First-principles data

ordered Cs0.5Rb0.5TlCl3 (F-43m, No. 216) was studied in DFT-r2SCAN, where its average electron effective mass equals 0.31 m_0.
Within DFT (LDA), GaScIn2O6 (R3, No. 146) is found to have an average electron effective mass of 0.27 m_0.
Within DFT-PBEsol, AlGaCdTe4 (C2, No. 5) (remark: doubtful) is found to have an average electron effective mass of 0.50 m_0.
Within vdW-DF2, a two-dimensional (2D) nanosheet of ordered W0.5Mo0.5Se1.5Te0.5 (C2/m, No. 12) (2-layer) is found to have an average electron effective mass of 0.55 m_0.